formula; symmetry; system; functional; remark; result
Mn2Pt2Ni7; C2/m; -; GGA-PBEsol; -; atomic volume 11.7 Å^3/atom
AgBiF4; I41md; Pb substituting for Bi, 1 in 4; r²SCAN+rVV10; -; ΔE_sub 0.93 eV
Ga2Al2P3Sb; Amm2; -; HSE06 hybrid DFT; -; "calculated widest gap in the density of states around E_F 0.897 eV; calculated highest occupied to lowest unoccupied eigenvalue gap 0.897 eV"
(11-20) CdS surface; R3m; 6.2 Å film; HSE06 hybrid DFT; -; specific surface energy 0.42 J m⁻²
RhNiZn2; P4/mmm; -; OFR2; -; density of states within about 0.4 eV of the Fermi energy 0.437 states/eV per atom
Ba2CuGe2O7; P-421m; (100) surface, 4.2 Å film; HSE06 hybrid DFT; -; E_vac − E_VBM 5.97 eV
(1 1 0) Ti3CuZn2 surface; P4/mmm; 3.9 Å film; HSE06 hybrid DFT; doubtful: it includes the strain energy of another functional's geometry; specific surface energy 1.83 J m⁻²
MgCd2SeTe2; C2; neutral Cd self-interstitial, 24-atom cell; HSE06 hybrid DFT; -; "calculated widest gap in the density of states around E_F 0.466 eV; calculated highest occupied to lowest unoccupied eigenvalue gap 0.000 eV"